Calculated properties

r2SCAN+rVV10 predicts that the 180° domain wall on (010) in polar orthorhombic (Pca21) HfO2 (with the tetragonal pattern kept and the polar layers in register) has a mean bond length of Hf (inside a domain) of 2.143 Å, a mean bond length of Hf (at the wall) of 2.160 Å and a mean bond length of Hf (at the moving wall's transition state) of 2.200 Å.
r2SCAN+rVV10 gives a perovskite-type SrTiO$_3$/CaHfO$_3$ superlattice with (111) interfaces (2 and 2 cation planes in turn, stress-free, space group R3) (remark: not checked against measurements) a mean bond length of Hf of 2.065 Å, a shortest bond of Hf of 2.020 Å, an effective coordination number of Hf of 5.9, a largest displacement of Hf from its ideal site of 0.11 Å and a largest displacement of O from its ideal site of 0.52 Å.
r2SCAN+rVV10 gives a 180° domain wall of (110) orientation in Hf$_{0.5}$Zr$_{0.5}$O$_2$ in its polar orthorhombic Pca2_1 structure (with the tetragonal pattern kept and the polar layers in register, cations ordered in planes that alternate along b) a mean bond length of Hf (inside a domain) of 2.144 Å, a mean bond length of Zr (inside a domain) of 2.160 Å, a mean bond length of Hf (at the wall) of 2.171 Å, a mean bond length of Zr (at the wall) of 2.186 Å, a mean bond length of Hf (at the moving wall's transition state) of 2.190 Å and a mean bond length of Zr (at the moving wall's transition state) of 2.202 Å.
r2SCAN+rVV10 predicts that a 180° domain wall of (010) orientation in Hf$_{0.929}$Si$_{0.071}$O$_2$ in its polar orthorhombic Pca2_1 structure (with the tetragonal pattern reversed and the polar layers in register, which is locally Pbca, one random arrangement of 168 sites) has a mean bond length of Hf (inside a domain) of 2.145 Å, a mean bond length of Si (inside a domain) of 1.761 Å and a mean bond length of Hf (at the wall) of 2.145 Å.
r2SCAN+rVV10 predicts that a 180° domain wall of (010) orientation in Hf$_{0.889}$La$_{0.056}$Ta$_{0.056}$O$_2$ in its polar orthorhombic Pca2_1 structure (with the tetragonal pattern kept and the polar layers in register, one random arrangement of 216 sites) has a mean bond length of Hf (inside a domain) of 2.150 Å, a mean bond length of La (inside a domain) of 2.383 Å, a mean bond length of Ta (inside a domain) of 2.070 Å, a mean bond length of Hf (at the wall) of 2.155 Å and a mean bond length of Ta (at the wall) of 2.003 Å.
r2SCAN+rVV10 predicts that a 180° domain wall of (010) orientation in Hf$_{0.944}$Ti$_{0.056}$O$_2$ in its polar orthorhombic Pca2_1 structure (with the tetragonal pattern kept and the polar layers in register, one random arrangement of 216 sites) has a mean bond length of Hf (inside a domain) of 2.142 Å, a mean bond length of Ti (inside a domain) of 2.077 Å and a mean bond length of Hf (at the wall) of 2.160 Å.
r2SCAN+rVV10 predicts that a 180° domain wall of (010) orientation in Hf$_{0.917}$La$_{0.042}$Ta$_{0.042}$O$_2$ in its polar orthorhombic Pca2_1 structure (with the tetragonal pattern kept and the polar layers in register, one random arrangement of 216 sites) has a mean bond length of Hf (inside a domain) of 2.148 Å, a mean bond length of La (inside a domain) of 2.382 Å, a mean bond length of Ta (inside a domain) of 2.067 Å, a mean bond length of Hf (at the wall) of 2.138 Å and a mean bond length of Ta (at the wall) of 2.002 Å.
r2SCAN+rVV10 gives the 180° domain wall on (010) in polar orthorhombic (Pca21) Hf0.625Zr0.375O2 (with the tetragonal pattern kept and the polar layers in register, one random arrangement of 216 sites) a mean bond length of Hf (inside a domain) of 2.145 Å, a mean bond length of Zr (inside a domain) of 2.158 Å, a mean bond length of Hf (at the wall) of 2.161 Å and a mean bond length of Zr (at the wall) of 2.177 Å.